Calculated properties

A vanadium-for-Pb substitution (site 2 of 2) in Pb2NiPtO6 (space group R3) (1/6 substitution) was studied in PBEsol+U (remark: not the ground state), where its electronic DOS in a window of about ±0.4 eV centered on the Fermi energy equals 0.256 states/eV per atom, its DOS spin polarization near EF equals -4.30 %, its net spin magnetic moment per cell equals 5.282 Bohr magnetons and its largest local spin magnetic moment μ_spin equals 1.725 Bohr magnetons. Within GGA-PBEsol, Co2Cr2VTa3 (space group I4mm) is found to have an electronic DOS in a window of about ±0.4 eV centered on the Fermi energy of 0.980 states/eV per atom, an arithmetic mean of the Voigt and Reuss shear moduli of 68.67 GPa, a Hill Young's modulus EH of 188.1 GPa, a mixing energy relative to Ta2CrCo and V2CrCo in the P4/mmm structure of 25.11 meV per atom, a Poisson's ratio from the Hill-averaged bulk and shear moduli of 0.370 and a polycrystalline P-wave velocity of 5.144 km/s. A neutral Ge vacancy defect in CdLi2Ge (space group Fm-3m) (32-atom simulation cell, with respect to the elemental phases) was studied in LAK (remark: doubtful: it includes the strain energy of another functional's geometry), where its E_form equals 0.57 eV. A neutral Mo-on-Te antisite (site 1 of 4) in TiMo3Te8 (space group Cm) (24-atom cell, from the pure elements) was studied in HSE (remark: doubtful: it includes the strain energy of another functional's geometry), where its E_form equals 3.75 eV. Within PBEsol+SOC, Co3U2Si (10-10) (space group P63/mmc) (film 8.7 angstroms in thickness) is found to have a surface formation energy of 2.53 J/m². Ir3Co5Ru4 (space group C2) was studied in r²SCAN+rVV10 (remark: doubtful: it includes the strain energy of another functional's geometry), where its enthalpy of formation equals 0.18 eV/atom. Ga substituting for Pd in B2 PdAl (space group Pm-3m) (1 in 16) was studied in GGA-PBEsol, where its energy of substitution equals 1.91 eV. B substituting for Ga (site 1 of 2) in GaAl3As4 (space group Cm) (1 in 4) was studied in r²SCAN0, where its calculated largest gap near EF equals 2.652 eV and its calculated E_LUMO − E_HOMO equals 2.652 eV. Measurements on undoped Ga0.25Al0.75As (alloy, F-43m) find a band gap of 2.0 eV (300 K, indirect, Schottky barrier photoresponse).